First-principles data

undercoordinated Si site (three C neighbors, one dangling bond) to which O has been added near the boundary between SiO₂ and the polar planes of 4H-SiC, distance from interface 1 0.8 Å, within 4H-SiC, (0001) Si-face in contact with SiO₂ / DFT-HSE06 (remark: one site in one model; the site was built around H, so may be tight; a lower structure may be missing; the passivant also bonds to other atoms; not checked against measurements) / binding energy of O relative to a free O atom (positive if bound), charge state -1 before and after binding: 7.02 eV / energy gain on capture of a neutral O atom from vacuum (Fermi level at the centre of the 4H-SiC gap, positive if exothermic): 5.38 eV / O binding energy relative to the gas-phase atom (positive when bound, electron chemical potential at the 4H-SiC CBM): 7.02 eV